{"compound": "B2 RhAl", "space_group": "Pm-3m", "method": "RPBE", "remark": "not checked against measurements", "A_FS (sum of spin-up and spin-down) [Å⁻²]": 17.9, "⟨v_F⟩ [×10⁵ m/s]": 8.10, "Fermi-level DOS per atom [states/(eV atom)]": 0.254}